First-principles data

When rhombohedral K2Sn2O3 is calculated with r²SCAN, the heat of formation is -1.6 eV per atom.

When TaMnB3 (Cmcm) (no spin) is calculated with r²SCAN, the heat of formation is -0.5 eV per atom.

We ran r²SCAN on ZnZr6N3 (P21/m) and found that its heat of formation is -1.2 eV per atom.

When Hf3TaC4 (R-3m) is calculated with r²SCAN, the heat of formation is -1.0 eV per atom.

We ran r2SCANh on MgZn7Si8Sb4As12 (P1) and found that its heat of formation is -0.2 eV per atom.

When Ho2ScSiSe2 (Immm) is calculated with r²SCAN, the heat of formation is -1.6 eV per atom.

We ran r²SCAN on Y2MnSi2 (C2/m) and found that its heat of formation is -0.8 eV per atom.

We ran PBEsol on TiTa4W3 (Pmmm) and found that its heat of formation is -0.1 eV per atom.

We ran r²SCAN on Y3Ni2GaAl8 (Immm) (no spin) and found that its heat of formation is -0.6 eV per atom.

When BaZnInPb2 (I4mm) is calculated with r²SCAN, the heat of formation is -0.4 eV per atom.

We ran r²SCAN on LiY(SeO4)2 (I-4) and found that its heat of formation is -1.6 eV per atom.

When Hg2Ge2As3P (C2) is calculated with r²SCAN, the heat of formation is 0.0 eV per atom.

When Gd3Pd2Tl3 (P-62m) is calculated with r²SCAN, the heat of formation is -0.6 eV per atom.

When nevskite (BiSe) (P-3m1) is calculated with r2SCAN+rVV10, the heat of formation is -0.4 eV per atom. Experiment gives it a formation enthalpy of -48.1 kJ/mol, or -0.249 eV/atom (298.15 K, direct synthesis calorimetry).

We ran r2SCANh on Pb2TiO4 (Pmn21) (no spin) and found that its heat of formation is -2.1 eV per atom.

When Nb5As4 (I4/m) is calculated with r²SCAN, the heat of formation is -0.7 eV per atom.

When barium metaniobate (Pmma) is calculated with r²SCAN, the heat of formation is -3.1 eV per atom.

When SrZn7O8 (P3m1) is calculated with HSE06, the heat of formation is -1.6 eV per atom.

When TiV2C3 (C2/m) is calculated with r²SCAN, the heat of formation is -0.7 eV per atom.

We ran r2SCAN+rVV10 on HfCoGa5 (P4/mmm) and found that its heat of formation is -0.4 eV per atom.

We ran r2SCAN+rVV10 on Sc7As2Te2 (Imm2) and found that its heat of formation is -1.1 eV per atom.

When Zr6N (P-3m1) is calculated with r²SCAN, the heat of formation is -0.6 eV per atom.

We ran B3LYP on KCu15Al16Se24S8 (P1) and found that its heat of formation is -1.0 eV per atom.

When Te2Br2Cl2 (P1) is calculated with r2SCAN+rVV10, the heat of formation is -0.5 eV per atom.

When CaScH5 (C2/c) is calculated with r²SCAN, the heat of formation is -0.6 eV per atom.

When Sn2OF2 (C2/m) is calculated with r2SCAN+rVV10, the heat of formation is -2.0 eV per atom.

When Ba2Mg6Ge3 (P-62m) is calculated with r²SCAN, the heat of formation is -0.4 eV per atom.

We ran PBEsol on CaW15Rh48 (Fmm2) and found that its heat of formation is -0.3 eV per atom.

When CsFeSiO4 (Pna21) is calculated with r2SCAN+U, the heat of formation is -2.4 eV per atom.

When CaMgCu4 (F-43m) is calculated with r²SCAN, the heat of formation is -0.1 eV per atom.

When ScGaO3 (C2/m) is calculated with r²SCAN, the heat of formation is -3.0 eV per atom.

When cobalt distannide (I4/mcm) is calculated with r2SCAN+rVV10, the heat of formation is 0.1 eV per atom.